We ran GGA-PBE on a neutral In vacancy (4-fold site) in In3Te4 [Fd-3m] (28-atom cell) (remark: doubtful) and found that its density of states within about 0.4 eV of the Fermi level is 0.159 states/eV per atom.
We ran r²SCAN on MoReS$_2$Te$_2$ [Imm2] and found that its density of states within about 0.4 eV of the Fermi level is 0.410 states/eV per atom.
We ran r²SCAN on substitutional Mo on the Co site (MoCo) in Co$_3$Cr$_3$Ir$_2$ [P$\bar{6}$m2] (substituted fraction x = 1/9) (remark: doubtful: the average over energy may be far from the value at the Fermi level itself, and can even change the other way) and found that its density of states within about 0.4 eV of the Fermi level is 1.065 states/eV per atom.
When substitutional N on the C site (NC) in CGePb$_2$ [R3m] (doped with 25% nitrogen) is calculated with GGA-PBE, the density of states within about 0.4 eV of the Fermi level is 0.315 states/eV per atom.
When a neutral Ta-on-Ge antisite in TaTi3Si3Ge [Pmm2] (32-atom cell) is calculated with GGA-PBE, the density of states within about 0.4 eV of the Fermi level is 0.673 states/eV per atom.
We ran GGA-PBE on neutral Hf on the Zr site (HfZr) in C$_2$HfZr [R$\bar{3}$m] (28-atom simulation cell) and found that its density of states within about 0.4 eV of the Fermi level is 0.154 states/eV per atom.
We ran SCAN on substitutional Ta on the Ti site (TaTi) (8-fold site) in Nb$_3$Si$_6$Ti$_7$ [P$\bar{6}$2m] (doped with 14.3% tantalum) and found that its density of states within about 0.4 eV of the Fermi level is 0.758 states/eV per atom.
We ran SCAN on the neutral Sr vacancy (VSr) in Pt$_2$Sr [Fd$\bar{3}$m] (24-atom simulation cell) and found that its density of states within about 0.4 eV of the Fermi level is 0.491 states/eV per atom.
When Ti2S3O [Amm2] is calculated with GGA-PBE, the density of states within about 0.4 eV of the Fermi level is 0.163 states/eV per atom.
We ran r²SCAN on the neutral O self-interstitial (O$_\text{i}$) in Ba$_2$IrO$_4$ [I4/mmm] (35-atom simulation cell) and found that its density of states within about 0.4 eV of the Fermi level is 0.566 states/eV per atom.
When neutral Ta on the Co site (TaCo) in Co$_4$NbTa [F$\bar{4}$3m] (24-atom simulation cell) is calculated with LAK, the density of states within about 0.4 eV of the Fermi level is 0.818 states/eV per atom, the spin polarisation near the Fermi level is -11.00 % and the largest spin moment on one atom is 1.718 μB.
We ran r²SCAN on substitutional Nb on the Ti site (NbTi) (site 2 of 3) in Si$_4$Ti$_3$Zr [Pm] (substituted fraction x = 1/12) and found that its density of states within about 0.4 eV of the Fermi level is 0.363 states/eV per atom.
When Al$_4$NiRhRu$_2$ [R$\bar{3}$m] is calculated with revPBE, the density of states within about 0.4 eV of the Fermi level is 0.222 states/eV per atom.
We ran GGA-PBE on substitutional Au on the Ni site (AuNi) (site 2 of 2) in orthorhombic dinickel silicide (doped with 6.25% gold) and found that its density of states within about 0.4 eV of the Fermi level is 0.422 states/eV per atom.
We ran LDA on substitutional Ba on the Sr site (BaSr) in As$_2$CSc$_2$Sr$_2$ [P$\bar{6}$m2] (substituted fraction x = 1/8) and found that its density of states within about 0.4 eV of the Fermi level is 0.424 states/eV per atom.
When substitutional Bi on the Ge site (BiGe) (site 1 of 2) in Ge$_2$Sn$_3$ [C2/m] (substituted fraction x = 1/12) is calculated with LDA, the density of states within about 0.4 eV of the Fermi level is 0.173 states/eV per atom.